Computed values

rev-vdW-DF2 gives the band of the O-H stretch of OH bonded to Hf and Zr (one mode per cell) at the reacting site after the step Zr-O-H* + HfCl4 → Zr-O-HfCl3* + HCl (earlier: ZrCl4 binds at O-H and loses Cl as HCl, then H2O replaces the grafted group's Cl with OH, releasing HCl (three times)) on Q³ α-cristobalite SiO<sub>2</sub>(101) surface (4.9 SiOH nm⁻²) (1.6 nm² cell) (remark: such values missed their lab check in r2SCAN+rVV10; the product may have lower forms) a band position (harmonic approximation) of 3665 1/cm.